r2SCAN + transition-state theory predicts that interstitial H in amorphous In-Ga-Zn oxide (In:Ga:Zn = 3:1:1) (168-atom sample no. 4) (remark: a learned potential made the glass; not checked against measurements) has a ratio of the proton's diffusivity to the deuteron's (at 100 °C) of 1.1, a ratio of the proton's diffusivity to the deuteron's (at 200 °C) of 1.2, a ratio of the proton's diffusivity to the deuteron's (at 300 °C) of 1.3 and a ratio of the proton's diffusivity to the deuteron's (at 400 °C) of 1.3.
r2SCAN + transition-state theory predicts that interstitial H in amorphous In-Ga-Zn oxide (In:Ga:Zn = 1:3:6) (154-atom sample no. 1) (remark: a learned potential made the glass; not checked against measurements) has a ratio of the proton's diffusivity to the deuteron's (at 100 °C) of 2.2, a ratio of the proton's diffusivity to the deuteron's (at 200 °C) of 1.8, a ratio of the proton's diffusivity to the deuteron's (at 300 °C) of 1.6 and a ratio of the proton's diffusivity to the deuteron's (at 400 °C) of 1.5.